| compound | system | theory | remark | result |
|---|---|---|---|---|
| loss of the cyclo-C(CH2CH2)CHCHCHCHCH ligand from Ru(cyclo-C(CH2CH2)CHCHCHCHCH)(CH2CHCHCH2)* to the Ru(10-15) surface, leaving Ru(CH2CHCHCH2)* | - | harmonic transition-state theory on RPBE//rev-vdW-DF2 | the barrier may be too low, as DFT didn't follow the whole path | log10 of the reverse rate constant in s⁻¹ at 300 °C, per site at unit coverages 3.0 |
| wurtzite Al0.67Sc0.33N(0001) capacitor with short-circuited Ta(111) electrodes | 8 cation planes thick, ordered alloy with zigzag chains of the rarer cation, bcc Ta strained to fit the film, single domain | r2SCAN+rVV10 | not checked against measurements | electrode ε2 (lower principal value, matched to film, tensile +) 4.8 %; first principal strain ε1 of the electrode lattice-matched to the film (tension positive) 5.3 % |